Calculated properties

Q: What does DFT (r2SCAN) give for a neutral Cd-on-Pb antisite in Pb2CdS3 in P-3m1 (24-atom cell)?
A: The mean outward relaxation of the nearest neighbours around the defect is -0.131 Å and the maximum displacement of a host atom from its unrelaxed position is 0.132 Å.

Task: estimate the rVV10 result for a neutral sulfur vacancy (site 5 of 9) in S9 Se1 Sn4 Ti1 in P1 (cell size N_atoms = 30).
Answer: mean outward relaxation of the nearest neighbours around the defect 0.282 Å and maximum displacement of a host atom from its unrelaxed position 0.520 Å

Task: estimate the DFT (r2SCAN) result for neutral antisite rhodium on the magnesium sublattice in Ge2 Mg1 Rh2 Sr1 in P4mm (cell size N_atoms = 24).
Answer: mean outward relaxation of the nearest neighbours around the defect -0.078 Å and maximum displacement of a host atom from its unrelaxed position 0.295 Å

Task: estimate the DFT (r2SCAN) result for a neutral Co-on-Ir antisite in IrCo2Al4 in R-3m (28-atom cell).
Answer: mean outward relaxation of the nearest neighbours around the defect -0.034 Å and maximum displacement of a host atom from its unrelaxed position 0.051 Å

Q: What does DFT (r2SCAN) give for neutral antisite chromium on the rhodium sublattice (next to 4 Cr and 8 Rh) in Cr2 Rh3 in I4/mmm (cell size N_atoms = 25)?
A: The mean outward relaxation of the nearest neighbours around the defect is -0.021 Å and the maximum displacement of a host atom from its unrelaxed position is 0.060 Å.

Task: estimate the DFT (r2SCAN) result for neutral antisite platinum on the nickel sublattice (next to 4 Ni and 8 Pt) in Mo1 Ni3 Pt4 in C2/m (cell size N_atoms = 32).
Answer: mean outward relaxation of the nearest neighbours around the defect 0.034 Å and maximum displacement of a host atom from its unrelaxed position 0.072 Å

Q: What does r2SCAN+rVV10 give for neutral antisite sulfur on the selenium sublattice (next to 2 Nb and 1 Pd) in Nb2 Pd1 S2 Se4 in C2/m (cell size N_atoms = 27)?
A: The mean outward relaxation of the nearest neighbours around the defect is -0.015 Å and the maximum displacement of a host atom from its unrelaxed position is 0.045 Å.

Q: What does DFT (r2SCAN) give for a neutral cesium vacancy in Cs2 S4 Zn3 in Ibam (cell size N_atoms = 36)?
A: The mean outward relaxation of the nearest neighbours around the defect is -0.045 Å and the maximum displacement of a host atom from its unrelaxed position is 0.362 Å.

Task: estimate the DFT (r2SCAN) result for a neutral hafnium vacancy (site 2 of 2) in Hf3 N4 Y1 in P63/mmc (cell size N_atoms = 48).
Answer: mean outward relaxation of the nearest neighbours around the defect 0.164 Å and maximum displacement of a host atom from its unrelaxed position 0.200 Å

Q: What does DFT-PBEsol give for a neutral silicon vacancy (site 4 of 4) in Co3 Ni1 Si8 in C2/m (cell size N_atoms = 36)?
A: The mean outward relaxation of the nearest neighbours around the defect is -0.023 Å and the maximum displacement of a host atom from its unrelaxed position is 0.125 Å.

Task: estimate the DFT (r2SCAN) result for neutral antisite silicon on the indium sublattice in C2 In1 Si1 Zr4 in P-6m2 (cell size N_atoms = 32).
Answer: mean outward relaxation of the nearest neighbours around the defect -0.031 Å and maximum displacement of a host atom from its unrelaxed position 0.068 Å

Q: What does DFT (r2SCAN) give for a neutral As-on-Al antisite (next to 2 As and 2 Sb) in InAl3As3Sb in C2 (48-atom cell)?
A: The mean outward relaxation of the nearest neighbours around the defect is 0.129 Å and the maximum displacement of a host atom from its unrelaxed position is 0.207 Å.